Calculated properties

aqueous Si(GeH<sub>3</sub>)(OH)<sub>2</sub>-GeH<sub>3</sub> + HF<sub>2</sub>⁻ reaction (Si–Ge cleavage, SiGe cluster model), 4 further explicit waters, etchant at 1 mol/L, associative path / r2SCAN-D4/SMD//B3LYP-D4 (remark: this method missed its lab check) / ΔG of the reactant complex vs. separated reactants (25 °C) 2.8 kJ/mol / relative Gibbs energy of TS1 (Si-F formation, 25 °C, separated reactants taken as zero) 36.8 kJ/mol / ΔG of the first intermediate (adduct) vs. separated reactants at 25 °C 21.4 kJ/mol / ΔG‡(TS2) with respect to the separated reactants for Si–Ge bond scission at 25 °C 26.9 kJ/mol / ΔG of the second intermediate vs. separated reactants (bond broken, new group bound to the center, 25 °C) 5.4 kJ/mol / G<sub>rel</sub> of the 3rd TS (2 H transfers, T = 25 °C, separated reactants as reference) 0.9 kJ/mol
GaAs, substitutional O impurity at the As site complexed with a substitutional Zn impurity at the Ga site, charge 0, C3v symmetry, local vibrational mode: the highest of 2, 2-fold degenerate / HSE06 at r2SCAN's lattice / ω<sub>harm</sub> (64-site cell, 1 k-point) 397 cm-1
(101)-oriented alpha-cristobalite SiO<sub>2</sub> with 4.9 Q3 Si-OH surface sites per nm², band of the Si-O stretch of OH bonded to Si (mixed with the motion of the slab's own bonds; bend of OH bonded to Si; the higher in wavenumber of 2 such; 3 modes per cell) at the reacting site after the step La-O-H* + HfCl4 → La-O-HfCl3* + HCl (earlier: LaCp3 binds at O-H and loses Cp as CpH, then H2O replaces the grafted group's Cp with OH, releasing CpH (twice)), 1.6 nm² cell / r2SCAN+rVV10 (remark: such values missed their lab check in r2SCAN+rVV10; the product may have lower forms) / harmonic wave number of the lowest-energy mode in the band 957 cm-1 / harmonic frequency ω of the band's highest-frequency mode 979 cm-1
Si(001) with an overlayer of SiO<sub>2</sub> (model 3), Si atom (bonded to 4 Si at 2.43 to 2.51 Å; 1.8 Å from the defect's centre; 3.4 Å into the Si from the interface) at a Si vacancy with added H (charge 0; spin moment 1 μB; 3.0 Å into the Si from the interface) in a stack / PBEsol ΔSCF on HSE06 geometries (remark: atoms' shifts narrowly missed their lab check; one small model of the interface; atoms move off their sites; the frozen core made Si's shifts 12% too large in test molecules) / Si 2p chemical shift due to initial-state effects, relative to the same atom in the defect-free system 0.57 eV / core-hole screening contribution to the Si 2p shift with respect to the same atom in the absence of the defect -0.27 eV
protonolysis reaction Nb(OH)3Cl2(g) + H2O(g) → Nb(OH)4Cl(g) + HCl(g) / CCSD(T)//ωB97X-D3(BJ) (remark: the same calculation in ωB97M-V missed its lab check on activation energies; DFT didn't confirm the whole path; its basis overbinds saddles with such heavy atoms, so the barrier is probably too low) / enthalpy change at 298 K from the separated reactants to the singlet activated complex of step 1 of 2 -2.1 kJ/mol
ferroelectric orthorhombic ZrO<sub>2</sub>, Si in an interstitial position, in the growth that favours it most, with chemical potentials relative to the elements of -0.07 eV for Si / r2SCAN with HSE06 band edges (remark: a lower state may be missing; not checked against measurements) / defect formation energy of the -3 charge state for E<sub>F</sub> at the valence band edge 20.59 eV
H<sub>3</sub>O⁺-mediated Si–N bond hydrolysis in SiF<sub>3</sub>–N(CH<sub>3</sub>)<sub>2</sub> (SiCN cluster model) in aqueous solution, 3 further explicit waters, etchant at 1 mol/L, associative path / ωB97M-V/C-PCM//B3LYP-D4 (remark: this method missed its lab check; ωB97M-V's Si-N barriers are far below those from measured etch rates) / Δ‡G at 25 °C (greatest increase from the reactants or any preceding local minimum, counting those off the path) 63.1 kJ/mol / log10 k (Eyring, per bond, k in s⁻¹, 25 °C, 1 M etchant) 1.7
clean rutile-TiO<sub>2</sub>(110) slab, surface Ti atom (bonded to 5 O, and to O of the adsorbate; 1.3 Å below the adsorbate-free surface's top heavy atom; one of 2 alike) beside reacted HCOOH (split into CHO2 (on Ti) and H (on O)), coverage 0.87 per nm² / r2SCAN ΔSCF on r2SCAN+rVV10 geometries (remark: its calibration, in a metal, may not carry over; other products may be lower; less sure, as electrons probably drifted into a level that the hole pulls down; less sure for a transition metal in a compound) / Ti 2p3/2 binding energy (referenced to the vacuum level of the adsorbate-free surface, calibrated to one measured line) 463.95 eV
rutile SnO<sub>2</sub> (P4<sub>2</sub>/mnm), substitutional Ca impurity at the Sn site, charge +1, spin 3/2, about Cs symmetry, nucleus: Ca with 6 O at 2.16 to 2.36 Å, part of the defect, 2.29 Å from the atom with the most spin / PBEsol on HSE06 geometries (remark: the ground state is unsure; not a gapped ground state in this method; the isotropic part lacks core polarization) / ⁴³Ca Fermi-contact hyperfine constant 1.98 MHz / anisotropic ⁴³Ca hyperfine constant b (A∥ = a + 2b) -0.04 MHz
Hf on Al's site near the interface of amorphous HfO2 on amorphous Al2O3, 0.4 Å into the amorphous Al2O3 from interface 1, at a site bonded to 5 O / HSE (remark: one site in one model; not converged with the cell's size; this method missed its lab check) / optical (vertical) transition level ε<sub>opt</sub>(0→-1) with respect to the valence band maximum of amorphous HfO<sub>2</sub> 5.45 eV / Franck-Condon relaxation energy in charge state -1 after the vertical transition from 0 0.95 eV / optical (vertical) transition level ε<sub>opt</sub>(-1→0) with respect to the valence band maximum of amorphous HfO<sub>2</sub> 3.55 eV / Franck-Condon relaxation energy in charge state 0 after the vertical transition from -1 0.96 eV / configuration coordinate displacement ΔQ for the 0/-1 transition 3.4 amu^½ Å
SrTiO<sub>3</sub> in the cubic Pm-3m structure with 12.5% of the Ti atoms replaced by W (2.1×10²¹ cm⁻³), periodic array of neutral dopants, at the undoped r2SCAN lattice, no spin-orbit coupling / LAK on r2SCAN geometries (remark: the same calculation in HSE06 missed its lab check; the Fermi level is uncertain) / E<sub>F</sub> − E<sub>V</sub> 3.010 eV
amorphous form of Ga<sub>2</sub>O<sub>3</sub>, O atom (bonded to 3 Ga at 1.84 to 2.13 Å) (the higher in coupling of 2 such), defect-free, quenched sample 7 / LAK on r2SCAN geometries (remark: such values missed their lab check; a learned potential made the glass) / ¹⁷O NMR quadrupolar coupling parameter C_Q 4.80 MHz
gas-phase reaction HfCl3(OiPr) → HfHCl3 + Me2CO / ωB97M-V (remark: not checked against measurements; the saddle lies below the separated products) / S<sub>TS</sub> − S<sub>reactants</sub> at 298 K and 1 bar, single step -13 J/(mol K)
aqueous-phase H<sub>2</sub>O<sub>2</sub>/HF oxidation of the Si–Si bond in a Si(SiH<sub>3</sub>)<sub>2</sub>F-SiH<sub>3</sub> cluster representing silicon, 3 further explicit waters, etchant at 1 mol/L, its parts already together, multistep oxidation / B3LYP-D4/C-PCM (remark: this method missed its lab check) / free energy rise between the two structures that determine the ωB97M-V barrier (25 °C) 81.3 kJ/mol
ZrSiO4 (I41/amd), La on Zr's site, charge 0, spin 1/2, about C1 symmetry, nucleus: O with 1 Si at 1.66 Å and 2 Zr at 2.21 to 2.30 Å, 2.27 Å from the atom with the most spin / r2SCAN on HSE06 geometries (remark: the defect's images may have set the spin's place) / N↑ − N↓ in the atom's Voronoi cell 0.326 electrons
reaction SiI<sub>3</sub>N(C(CH<sub>3</sub>)(NCH(CH<sub>3</sub>)<sub>2</sub>))(CH(CH<sub>3</sub>)<sub>2</sub>)* → iPr-amd* + SiI<sub>3</sub>* on Ni/Si-terminated NiSi(010) (axes b < a < c), iPr-amd: N,N'-diisopropylacetamidinate / rev-vdW-DF2 (remark: this method missed its lab check; the surface itself rearranges; a lower path, on which other bonds change too, may exist; only an estimate, as no saddle converged; further bonds break past the saddle) / apparent activation energy relative to the gas-phase reactant -0.34 eV
non-crystalline Ga-Zn oxide of metal composition Ga:Zn = 1:1, O atom (bonded to 2 Ga and 1 Zn; 2.95 Å from the defect) at an O vacancy holding one H (charge +1; as H on metal; the missing O was bonded to 1 Ga and 2 Zn; nearest metals Ga at 1.7 Å, Zn at 2.0 Å, Zn at 2.2 Å, Zn at 2.9 Å and Zn at 3.8 Å) / HSE06 on r2SCAN geometries (remark: such values missed their lab check; a learned potential made the glass) / ¹⁷O NMR quadrupolar coupling parameter C_Q 4.82 MHz
bare C54-TiSi2(001), surface Ti atom (bonded to H and 7 Si, and to C and Al of the adsorbate; 0.1 Å above the adsorbate-free surface's top heavy atom) beside reacted AlMeCl2 (inserted into a surface bond), coverage 0.64 per nm² / RPBE ΔSCF on r2SCAN+rVV10 geometries (remark: its lab check passed, but had no case like this; the thin slab distorts; the surface is metastable, as it has a lower form; other products may be lower) / Ti 2p3/2 binding energy shift relative to the substrate peak 0.51 eV
the gas-phase ligand exchange TiHI3 + AlH3 → TiH2I2 + AlH2I / collision-limit rate theory on PBE0-D3(BJ)//ωB97X-D3(BJ) (remark: not checked against measurements; no saddle was found, and the real rate may be far lower; the pair may be trapped as a complex) / log10 of the upper-bound bimolecular rate constant in cm³/(molecule·s) at 100 °C (high-pressure limit) -13.9 / log10 of the upper-bound bimolecular rate constant in cm³/(molecule·s) at 200 °C (high-pressure limit) -12.6 / log10 of the upper-bound bimolecular rate constant in cm³/(molecule·s) at 300 °C (high-pressure limit) -11.7 / log10 of the upper-bound bimolecular rate constant in cm³/(molecule·s) at 400 °C (high-pressure limit) -11.0
wurtzite AlN (P63mc), Ca on Al's site next to Li on Al's site, charge 0, spin 1/2, about C1 symmetry, nucleus: Al with 4 N at 1.84 to 1.96 Å, 2.79 Å from the atom with the most spin / PBEsol on HSE06 geometries (remark: the isotropic part lacks core polarization) / ²⁷Al isotropic hyperfine coupling constant -4.60 MHz / axial part b of the aluminum-27 hyperfine interaction (A∥ = A<sub>iso</sub> + 2b) 1.83 MHz
CN* on Al/Cu-terminated θ-CuAl<sub>2</sub>(101), 1.41 nm² cell / RPBE//rev-vdW-DF2 (remark: not checked against measurements; the surface itself rearranges) / mean formation energy per adsorbate at 4.3 per nm², referenced to CH<sub>4</sub>(g), NH<sub>3</sub>(g) and H<sub>2</sub>(g) 2.77 eV
a free-standing (111) film of 6 cation layers cut from cubic (fluorite, Fm-3m) CeO2, 1×2 cell, bare, doped with 2 Gd for Ce and 1 O vacancy per 102 Å² cell, dopants in the second cation layer / one-shot HSE06 on r2SCAN+rVV10 orbitals and geometries (remark: not checked against measurements; one-shot gaps come out too wide in this compound; the k-mesh can miss a band edge; 4f levels left out) / electron affinity (EA) at the face closest to the dopants 2.46 eV / depth of the conduction band minimum below the vacuum level of the far face 2.91 eV / computed VBM–CBM gap (counting any surface states) 4.28 eV
Si(100)-(2×1), with one OH and one H on each dimer, and every OH on the same side of the row, after 3.4 exchanges per nm² of OH for Cl, one impact of a neutral 25 eV Ar atom, incident along the normal, on a line that passes 1.39 Å from Cl 1.9 Å above the top and 1.74 Å from Si 0.1 Å below the top, slab at 0 K, depths below the host's highest atom, negative above it / r2SCAN molecular dynamics (remark: one trajectory, not a mean) / kinetic energy of the substrate at t = 1.2 fs 0.00 eV / kinetic energy of the substrate at t = 7.1 fs 0.00 eV / kinetic energy of the substrate at t = 13 fs 0.01 eV / kinetic energy of the substrate at t = 19.1 fs 0.21 eV / kinetic energy of the substrate at t = 25.9 fs 2.29 eV / kinetic energy of the substrate at t = 33.3 fs 5.78 eV
V_Si near the interface of SiO<sub>2</sub> on strain-relaxed Si<sub>0.25</sub>Ge<sub>0.75</sub>(001), 8.0 Å into the Si0.25Ge0.75 from interface 1, at a site bonded to 3 Ge + 1 Si / HSE (remark: one site in one model; this method missed its lab check) / isotropic HFCC (73Ge) of the atom with the largest spin population, charge state -1 -255.7 MHz
gas-phase ion-pair formation e⁻ + TiCl3(dmae) → TiCl2(dmae)⁺ + Cl⁻ + e⁻, dmae: 2-dimethylaminoethoxo / r2SCAN-D4//ωB97X-D3(BJ) (remark: not checked against measurements) / thermochemical threshold at 0 K 6.66 eV
cleavage of adsorbed N<sub>2</sub>H<sub>4</sub> into 2 surface-bound NH<sub>2</sub> fragments on the (211) surface of rhodium already carrying 1.7 acetylacetonate groups per square nanometer, 1.78 nm² cell, acac: acetylacetonate / optB88-vdW//rev-vdW-DF2 (remark: the same calculation in rev-vdW-DF2 missed its lab check on clean surfaces' barriers) / forward barrier E<sub>a</sub>,fwd, referenced to the adsorbed reactant 0.41 eV / reverse reaction barrier with respect to separately adsorbed products 2.36 eV
formation of cyclo[CCCHCHCH]* and CO* from cyclo[C(CO)CCHCHCH]* on the Pt(111) facet / RPBE//rev-vdW-DF2 (remark: not checked against measurements) / energy change of the surface reaction, each species adsorbed on its own -0.06 eV
a 6-atom Ta cluster on monolayer MoSe2, lowest flat-lying form / r2SCAN+rVV10 (remark: the flat form isn't level) / minimum intra-cluster Ta-Ta bond length 2.44 Å / d<sub>min</sub>(Se_surf) 2.47 Å / Bader net charge on the supported cluster (positive = electron-deficient) 2.40 e / cluster net spin magnetic moment from Hirshfeld analysis 2.8 Bohr magnetons / cluster adhesion energy referenced to the unrelaxed gas-phase cluster in its supported shape (positive means bound) 6.83 eV
Si-doped GaAlAs<sub>2</sub> (P-4m2, 3.12% of Ga sites substituted, 3.4×10²⁰ cm⁻³), ordered alloy, periodic array of neutral dopants, at the undoped r2SCAN lattice, no spin-orbit coupling / TASK on r2SCAN geometries (remark: the same calculation in HSE06 missed its lab check; the sampled k-points may miss some valleys) / optical mass m<sub>opt</sub> with the donors replaced by host atoms and jellium at the same free-electron count 0.281 m_e / unscreened ħω_p (undoped host, same electron count, jellium background) 1.30 eV
non-crystalline In-Ga oxide of metal composition In:Ga = 1:5, Ga atom (with a share of the trapped electrons; neighbours O at 1.91, 1.99 and 2.03 Å; H at 1.72 Å; nearest metal In at 2.75 Å; 1.72 Å from the defect) at an O vacancy holding one H (charge -1; as H on metal; the missing O was bonded to 1 In and 2 Ga; nearest metals In at 1.9 Å, Ga at 2.0 Å, Ga at 2.8 Å, Ga at 3.5 Å and Ga at 3.6 Å) / LAK on r2SCAN geometries (remark: such values missed their lab check; a learned potential made the glass; it may ionize in a larger cell; metals trap two of the electrons, and in HSE06 such forms are almost never as stable as charge +1) / ⁷¹Ga quadrupole coupling constant (C_Q) 15.5 MHz / asymmetry parameter of the nuclear quadrupole interaction 0.73
(100) face of TiN with no adsorbed species, one impact of a neutral 5 eV Cl atom, incident along the normal, on a line that passes 1.08 Å from N at the top and 1.12 Å from Ti 0.2 Å below the top, slab at 0 K / r2SCAN molecular dynamics (remark: one trajectory, not a mean) / maximum depth d<sub>max</sub> of Cl below the topmost host atom (negative above it) -1.24 Å / distance of closest approach between the projectile and any N atom 2.19 Å / distance of closest approach between the projectile and any Ti atom 1.80 Å / maximum E<sub>recoil</sub> over all Ti atoms of the slab 2.65 eV / maximum E<sub>recoil</sub> over all N atoms of the slab 0.54 eV
H<sub>3</sub>PO<sub>4</sub>-induced splitting of Si(OH)<sub>3</sub>-OSi(OH)<sub>2</sub>F (SiO<sub>2</sub> model cluster) at its Si–O bond under aqueous conditions, 3 further explicit waters, etchant at 1 mol/L, associative path / ωB97M-V/C-PCM//B3LYP-D4 (remark: this method missed its lab check) / overall free-energy barrier ΔG‡ (25 °C, largest climb from the reactants or any earlier minimum) 74.5 kJ/mol / log10 k (Eyring, per bond, k in s⁻¹, 25 °C, 1 M etchant) -0.3